Calculated properties

crystal  space group  system  functional  remark  transverse orbital magnetoresistance Δρ/ρ (averaged over three axes, with field times mean free path at 100 T nm) [%]  transverse orbital magnetoresistance Δρ/ρ (averaged over three axes, with field times mean free path at 1000 T nm) [%]  longitudinal orbital magnetoresistance Δρ/ρ (averaged over three axes, with field times mean free path at 100 T nm) [%]  longitudinal orbital magnetoresistance Δρ/ρ (averaged over three axes, with field times mean free path at 1000 T nm) [%]
trigonal tantalum heminitride  P-3m1, #164  DFT-r2SCAN optimised crystal structure  r²SCAN + spin-orbit coupling + Boltzmann transport with a constant mean free path  not checked against measurements  1.0  26  0.40  12
ScNiGe  Pnma  r2SCAN structure, axes b < a < c  HSE06 + Boltzmann transport with a constant mean free path  not checked against measurements  1.5  33  0.88  17
orthorhombic YIrSn  Pnma, #62  relaxed using the r2SCAN functional, b the shortest axis and c the longest  r²SCAN + Boltzmann transport with a constant mean free path  not checked against measurements  2.5  51  1.1  17
tetragonal LuCu4Al8  I4/mmm, #139  DFT-r2SCAN optimised crystal structure  r²SCAN + Boltzmann transport with a constant mean free path  not checked against measurements  3.9  86  2.0  27
cubic CsAuCl3  Pm-3m, #221  DFT-r2SCAN optimised crystal structure  HSE06 + Boltzmann transport with a constant mean free path  not checked against measurements; without dispersion, so weakly bound layers or chains may lie too far apart  0.47  21  0.17  3.0
rhombohedral TaBe3  R-3m, #166  DFT-r2SCAN optimised crystal structure  r²SCAN + Boltzmann transport with a constant mean free path  not checked against measurements  1.8  53  1.0  26
tetragonal Zr2PdSb3  P-4m2, #115  DFT-r2SCAN optimised crystal structure  LAK + Boltzmann transport with a constant mean free path  not checked against measurements  3.3  86  1.4  12
orthorhombic CaAuSn  Imm2, #44  r2SCAN-relaxed structure, a < b < c  PBEsol + Boltzmann transport with a constant mean free path  not checked against measurements  1.2  31  0.39  6.5
B1 yttrium monophosphide  -  DFT-r2SCAN optimised crystal structure  r²SCAN + Boltzmann transport with a constant mean free path  not checked against measurements  2.7  130  0.24  2.1
orthorhombic TiNiGe  Pnma, #62  relaxed using the r2SCAN functional, b the shortest axis and c the longest  r²SCAN + Boltzmann transport with a constant mean free path  not checked against measurements  3.1  120  0.68  12
C15 NaPt2  -  DFT-r2SCAN optimised crystal structure  r²SCAN + Boltzmann transport with a constant mean free path  not checked against measurements  1.5  37  0.68  14
Fe2P-type dinickel phosphide  -  DFT-r2SCAN optimised crystal structure  HSE06 + Boltzmann transport with a constant mean free path  not checked against measurements  1.4  37  0.73  19
PtHg4  Im-3m  r2SCAN structure  HSE06 + Boltzmann transport with a constant mean free path  not checked against measurements  2.5  120  1.4  25
tetragonal Pt5ZnP  P4/mmm, #123  DFT-r2SCAN optimised crystal structure  PBEsol + Boltzmann transport with a constant mean free path  not checked against measurements  1.4  30  0.39  11
LuRhGe  Pnma  r2SCAN structure, axes b < a < c  PBEsol + Boltzmann transport with a constant mean free path  not checked against measurements  0.77  24  0.41  12
Cu2HfIn  Fm-3m  r2SCAN structure  PBEsol + Boltzmann transport with a constant mean free path  not checked against measurements  0.23  11  0.29  13
anti-CdI2-type Ti2O  P-3m1  r2SCAN structure  PBEsol + Boltzmann transport with a constant mean free path  not checked against measurements  0.74  23  0.46  12
orthorhombic ZrAu4  Pnma, #62  relaxed using the r2SCAN functional, b the shortest axis and c the longest  LAK + Boltzmann transport with a constant mean free path  not checked against measurements  2.0  48  0.96  19
CaPb3  Pm-3m  r2SCAN structure  r²SCAN + Boltzmann transport with a constant mean free path  not checked against measurements; the lattice has imaginary phonons at 295 K in one or more functionals  7.6  140  2.2  18
cubic Sc2Ni  Fd-3m, #227  DFT-r2SCAN optimised crystal structure  HSE06 + Boltzmann transport with a constant mean free path  not checked against measurements  1.9  37  1.1  17
orthorhombic YPd  Cmcm, #63  r²SCAN meta-GGA geometry, axes labelled b, c, a from longest to shortest  PBEsol + Boltzmann transport with a constant mean free path  not checked against measurements  0.63  23  0.32  13
LuCuSn  P63/mmc  r2SCAN structure  HSE06 + Boltzmann transport with a constant mean free path  not checked against measurements  1.2  45  0.32  7.1
D024 TiPd3  P63/mmc  r2SCAN structure  r²SCAN + Boltzmann transport with a constant mean free path  not checked against measurements  0.72  37  0.16  5.9
zirconium sulfocarbide MAX phase  P6_3/mmc, #194  DFT-r2SCAN optimised crystal structure  r²SCAN + spin-orbit coupling + Boltzmann transport with a constant mean free path  not checked against measurements  3.4  100  1.2  25